DFT results

Task: estimate the r2SCAN+U result for hexagonal F6 V1 Zr1 (space group P6₃/mmc).
Answer: density 3.13 g/cm³ and energy above competing phases 52 meV/atom

Task: estimate the r2SCAN+U+rVV10 result for LiTi2Cl6 (space group P-1).
Answer: density 2.67 g/cm³

Task: estimate the DFT-r2SCAN result for tetragonal Cs1 Cu1 Hg1 S2 (space group I4̄m2).
Answer: density 6.13 g/cm³, energy above competing phases 123 meV/atom and cohesive energy 2.76 eV/atom

Task: estimate the DFT-PBE result for MnTa2O6 (space group P-31m).
Answer: density 7.69 g/cm³, energy above competing phases 53 meV/atom and cohesive energy 6.81 eV/atom
As measured, MnTa2O6 (tantalite, Pbcn) has a density of 8.1 g/cm³.

Task: estimate the DFT-PBE result for KCuZnTe2 (space group I-4m2).
Answer: density 5.01 g/cm³, energy above competing phases 36 meV/atom and cohesive energy 2.59 eV/atom
Measurements on KCuZnTe2 (tetragonal, I4/mmm) find a density of 5.172 g/cm³ (calculated from X-ray cell).

Q: What does r2SCAN+U give for monoclinic Ca3 Co1 O6 Rh1 (space group C2/c)?
A: The density is 4.81 g/cm³ and the energy above competing phases is 20 meV/atom.

Q: What does r2SCAN+U give for monoclinic Co1 Cr1 F6 (space group P2₁/c)?
A: The density is 3.97 g/cm³ and the energy above competing phases is -1 meV/atom.

Task: estimate the PBE+U result for monoclinic F4 Fe2 O1 (space group P2/m).
Answer: density 3.47 g/cm³